## hexagonal Sn$_2$In$_3$PdCa$_3$ [P$\bar{6}$2m, #189]
r2SCAN results
nearest-neighbour Pd–In distance: 2.89 angstrom
nearest-neighbour In–Sn distance: 2.98 angstrom
nearest-neighbour Ca–Pd distance: 3.09 angstrom

## monoclinic NiZrSi [P2$_1$/m, #11]
r2SCAN results
DOS at E$_F$: 0.32 per eV per atom

## monoclinic Ag$_2$K$_2$F$_5$ [C2/m, #12]
r2SCAN results
nearest-neighbour Ag–F distance: 2.11 angstrom
nearest-neighbour K–F distance: 2.57 angstrom

## orthorhombic SnPdGd [Pnma, #62]
r2SCAN results
modulus of elasticity in shear: 38.8 GPa
Young's modulus: 103 GPa
Poisson's ratio σ: 0.32
mass density: 9.42 g cm⁻³
K: 95.3 GPa
universal anisotropy index A^U: 0.25

## monoclinic TlK$_3$Br$_6$ [P2$_1$/c, #14]
r2SCAN+rVV10 results
Bader partial charge averaged over K sites: 0.85 e
Bader partial charge averaged over Tl sites: 1.19 e
Bader partial charge averaged over Br sites: -0.62 e

## SrHg2In2 [I4/mmm]
r2SCAN results
color coordinate L*: 82
CIE a*: -2
yellowness (b*): 2
chroma C*: 2

## tetragonal K$_5$O$_2$Cl [I4/mcm, #140]
r2SCAN results
in-plane (ab) hole effective mass: 7.3 m0

## triclinic SnPO$_5$H [P$\bar{1}$, #2]
r2SCAN shifted to the HSE06 gap results
refractive index extrapolated to infinite wavelength: 1.65
electronic contribution to the dielectric constant: 2.73
refractive index n (λ = 589 nm): 1.67
zero-frequency electronic birefringence Δn(0): 0.032
589 nm birefringence: 0.032
ν$_d$: 64

## monoclinic C$_{13}$H$_{19}$NO$_7$ [P2$_1$, #4]
r2SCAN+rVV10 results
nearest-neighbour H–O distance: 0.97 angstrom
nearest-neighbour C–H distance: 1.08 angstrom
nearest-neighbour C–O distance: 1.26 angstrom
nearest-neighbour C–N distance: 1.36 angstrom

## YTaPd2Sn2 [Pmn21]
r2SCAN results
Bader partial charge averaged over Y sites: 1.70 e
Bader partial charge averaged over Ta sites: 1.37 e
Bader partial charge averaged over Pd sites: -1.36 e
Bader partial charge averaged over Sn sites: -0.17 e

## Ti2CrPt9 [P4/mmm]
r2SCAN results
atomic volume: 15.0 Å^3/atom

## Sr3GaAl3 [C2/m]
r2SCAN results
bulk resistivity times mean free path along the axis where the product is largest: 97.6 ×10⁻¹⁶ Ω m²